{"compound": "Zr2PtPdGa2", "space_group": "P-6m2, hexagonal", "method": "r²SCAN+SOC", "theoretical bandgap energy [eV]": 0.00}
{"compound": "TiPd2", "space_group": "I4/mmm, tetragonal", "system": "substitutional Cd on the Ti site (CdTi), 20% Cd doping", "method": "LDA", "density of electronic states g(E) within roughly 0.4 eV on either side of the Fermi level [states/eV per atom]": 0.674}